Calculated properties

formula, case, method, remark, surface excess stress parallel to the cell edge of length 5.06 Å (positive values indicate tension) [N/m], tension-positive surface stress at right angles to the cell's 5.06 Å side [N/m], shear surface stress along the 5.06 Å cell edge (absolute value) [N/m]
"slab model of the tetragonal Hf0.5Zr0.5O2 (001) surface (P42/nmc, free-standing, 6 cation layers)", "indexed on a 3.6 × 3.6 × 5.2 Å cell, Hf and Zr in alternate planes, with 2 HF taken up on each face per 26 Å² cell", r²SCAN+rVV10, not checked against measurements; it may have no barrier to the lower form; only metastable, -3.56, -0.66, 0.10